compound & symmetry & case & theory & result \\
\hline
LuPt2Al2 & P4/nmm & +2% uniaxial strain along [110] & SG4 & D(E) averaged from about 0.2 eV below to about 0.2 eV above E$_F$ 0.470 states/eV per atom; strain energy E$_s$ 3.270 meV atom⁻¹; uniaxial stress (tension positive) 2.714 GPa \\
C$_2$N$_2$Te$_3$ & Pnma & at 0.5 GPa & GW (G0W0 from r2SCAN) & theoretical bandgap energy 2.93 eV \\